We ran HSE06-D3(BJ)//r2SCAN+rVV10 on the etch step (*N)2SiF2 + HCl(g) → (*N)SiClF2 + *NH (HCl breaking the Si-N back bond; once the site has reacted with 1 HF; the site also has a dative bond to *NH2) on OH/NH-terminated β-Si3N4(0001) (6.0 OH/nm², 6.0 NH/nm²) (computational cell spanning 1.50 nm² in the surface plane) (remark: one edge is a state of the slab's back; the surface is metastable, as it has a lower form) and found that its calculated initial thin-slab band gap including surface states is 5.03 eV, its energy of the highest occupied state of the initial slab, referenced to vacuum is -7.04 eV and its pre-reaction lowest unoccupied energy level of the slab with respect to vacuum is -2.01 eV. When the etch step (*O)3SiF + HF(g) + iPrOH(g) → (*O)2SiF2 + *OH + CH3(CH(CH3)(OH))(g) (HF breaking the Si-O back bond, with iPrOH as the proton's relay) on (101)-oriented α-cristobalite SiO2 with 4.9 single surface silanol groups per square nanometer (computational cell spanning 1.63 nm² in the surface plane) is calculated with HSE06-D3(BJ)//r2SCAN+rVV10, the calculated initial thin-slab band gap including surface states is 7.75 eV, the energy of the highest occupied state of the initial slab, referenced to vacuum is -9.16 eV, the pre-reaction lowest unoccupied energy level of the slab with respect to vacuum is -1.41 eV, the calculated energy gap E_g of the thin slab with its surface states at the transition state is 7.39 eV, the calculated HOMO–LUMO gap of the thin slab after the step (including surface states, any gaseous product removed) is 7.81 eV and the E_HOMO of the reacted slab (E_vac = 0, any gas product removed) is -9.35 eV. We ran r2SCAN+rVV10 on the reaction NH3(g) → NH2* + H* (dissociative adsorption) at the two atoms of one dimer (bare Si and bare Si) on silicon (001)-2x1 passivated with chlorine except at the sites involved (calculated in a cell of 2.36 square nanometers) (remark: its k-points omit Γ, so the gap may be too wide) and found that its calculated band gap of the thin slab before the reaction step (surface states included) is 1.16 eV, its calculated band gap E_g of the thin slab with surface states at the transition-state geometry is 1.71 eV and its calculated HOMO–LUMO gap of the thin slab with adsorbed reaction products (including surface states) is 1.82 eV. We ran r2SCAN+rVV10 on the etch step *Al + *NH + HCl(g) + H2O(g) → *Al-Cl + *NH-H + H2O(g) (HCl splitting its H-Cl bond over Al and NH, with H2O as the proton's relay) on AlN(10-10) surface passivated with one fluorine atom on every top-layer aluminum and one hydrogen atom on every top-layer nitrogen (computational cell spanning 0.93 nm² in the surface plane) and found that its calculated initial thin-slab band gap including surface states is 5.27 eV, its calculated energy gap E_g of the thin slab with its surface states at the transition state is 5.24 eV and its calculated HOMO–LUMO gap of the thin slab after the step (including surface states, any gaseous product removed) is 5.26 eV. We ran r2SCAN+rVV10 on the etch step Br2(g) → Br (on 1 Mg) + Br (on 1 O) (Br2 breaking its Br-Br bond) on clean MgO(100) surface (computational cell spanning 1.41 nm² in the surface plane) (remark: the product is barely a minimum) and found that its calculated HOMO–LUMO gap of the thin slab with the reaction products adsorbed, including surface states is 0.67 eV. When a neutral Bi atom on Si's site in (001)-oriented silicon with a chemisorbed hydrogen adlayer (2×1 reconstruction) (calculated in a cell of 2.36 square nanometers) is calculated with HSE06-D3(BJ)//r2SCAN+rVV10 (remark: its electronic state is in doubt; its k-points omit Γ, so the gap may be too wide), the calculated gap of the thin slab with its surface states (with Bi in the second atomic layer) is 0.45 eV, the highest occupied level of the slab (with Bi in the second atomic layer, relative to vacuum) is -3.96 eV, the lowest unoccupied level of the slab (with Bi in the second atomic layer, relative to vacuum) is -3.51 eV, the calculated gap of the thin slab with its surface states (with Bi in the third atomic layer (between the dimer rows)) is 0.21 eV, the highest occupied level of the slab (with Bi in the third atomic layer (between the dimer rows), relative to vacuum) is -3.69 eV and the lowest unoccupied level of the slab (with Bi in the third atomic layer (between the dimer rows), relative to vacuum) is -3.48 eV. When the etch step (*Ge)Si(OH)3 + H2O(g) → *GeH + Si(OH)4(g) (H2O breaking the last Si-Ge back bond; once the site has reacted with 2 H2O) on (2×1) Si0.5Ge0.5(100) with one hydrogen atom chemisorbed on each atom of the surface dimers (at the Si atom initially coordinated to three O at 1.63, 1.64 and 1.64 Å and one Ge at 2.39 Å, breaking the 2.39 Å bond, 1.22 nm² supercell) is calculated with HSE06-D3(BJ)//r2SCAN+rVV10 (remark: its k-points omit Γ, so the gap may be too wide; may include the relief of strain in an etched pit; one random arrangement of the alloy), the calculated HOMO–LUMO gap of the thin slab after the step (including surface states, any gaseous product removed) is 2.21 eV, the E_HOMO of the reacted slab (E_vac = 0, any gas product removed) is -5.31 eV and the E_LUMO − E_vac of the slab (after the step, any gaseous product desorbed) is -3.11 eV. We ran HSE06-D3(BJ)//r2SCAN+rVV10 on a neutral Sn atom on Si's site in H-saturated Si(001)-(2×1) with in-plane strain ε_xx = ε_yy = +1.5% (calculated in a cell of 2.44 square nanometers) (remark: its k-points omit Γ, so the gap may be too wide) and found that its calculated gap of the thin slab with its surface states (with Sn in the fourth atomic layer (between the dimer rows)) is 1.69 eV, its highest occupied level of the slab (with Sn in the fourth atomic layer (between the dimer rows), relative to vacuum) is -5.22 eV, its lowest unoccupied level of the slab (with Sn in the fourth atomic layer (between the dimer rows), relative to vacuum) is -3.52 eV, its calculated gap of the thin slab with its surface states (with Sn in the fourth atomic layer (under a dimer row)) is 1.69 eV, its highest occupied level of the slab (with Sn in the fourth atomic layer (under a dimer row), relative to vacuum) is -5.22 eV and its lowest unoccupied level of the slab (with Sn in the fourth atomic layer (under a dimer row), relative to vacuum) is -3.53 eV.